According to r²SCAN, an O atom (bonded to 2 In and 1 Ga; 3.35 Å from the defect) at an O vacancy (charge +2; the missing O was bonded to 2 In and 1 Zn; nearest metals In at 1.9 Å, In at 2.3 Å, Zn at 2.4 Å, Ga at 3.4 Å and Ga at 3.5 Å) in non-crystalline InGaZnO₄ (remark: not checked against measurements; a learned potential made the glass; includes a lasting rearrangement of the glass; without the cell's charged background, about 0.2 eV higher per unit of positive charge; with the core hole its sign may differ) has an initial-state O 1s core-level shift (CLS) from the mean O binding energy in the defect-free film of 0.03 eV and an O 1s binding energy shift without final-state effects, relative to the same atom in the absence of the defect of -0.04 eV. According to HISS, the point defect Ir(Si) in alpha-quartz SiO₂ [P3₂21] (total magnetic moment 1 μB for q = +2 and 0 μB for q = +1) (remark: the carrier changes its orbital on the way; such barriers missed their lab check, and real ones can be far lower) has a classical hole-capture energy barrier from the crossing of the configuration-coordinate curves, initial charge +1 of 0.14 eV and an activation barrier for capture of a hole at charge +1, Marcus model of 0.12 eV.